Simulation summary

When a gallium atom occupying a silicon lattice site (Ga_Si) in TiSi (titanium monosilicide) (#62) (rich limits set by the pure elements or spontaneous vacancies, ignoring other compounds) is calculated with PBEsol on r²SCAN geometries (remark: not checked against measurements), the dissolution energy of Ga from bulk Ga (Ti-rich) is -1.04 eV and the dissolution energy of Ga from bulk Ga (Si-rich) is 0.66 eV.
We ran r2SCAN on palladium interstitial in amorphous Si3N4 (charge +1, Fermi level at mid-gap, mean over cells' lowest sites) (remark: not checked against measurements; a learned potential made the glass; the guest binds to a flaw of the glass in some cells) and found that its heat of solution relative to bulk Pd is 2.12 eV and its solution energy relative to an isolated Pd atom is -1.97 eV.